Calculated properties

Pb4Sn3Te7 in R3m, -3.6% biaxial strain in the (0001) plane by DFT (r2SCAN) -> mean atomic volume 32.6 A^3/atom
PbNb<sub>6</sub>O<sub>16</sub> in Amm2, #38 by MACE-MPA-0 (machine-learned potential) -> mean atomic volume 13.7 A^3/atom